At the r2SCAN on HSE06 geometries level, the boron-aluminum pair (BN–AlB) in h-BN (at the measured lattice, charge -1, spin 1/2, about Cs symmetry, nucleus: B with 3 N at 1.53 to 1.59 Å and 1 B at 1.82 Å, 1.82 Å from the atom with the most spin) shows a quadrupole coupling eQVzz/h of ¹¹B of 0.70 MHz and a net spin on the atom (in its Voronoi cell) of 0.002 electrons.